Computed values

PET-OMAD-S (machine-learned potential) predicts that Cu2InGaSe2Te2 in C2, no. 5 (+1.5% biaxial strain in the (001) plane) has a mean atomic volume of 25.9 Å³/atom.
r2SCAN gives WPt2Ni in I4/mmm, no. 139 a mean atomic volume of 14.1 Å³/atom.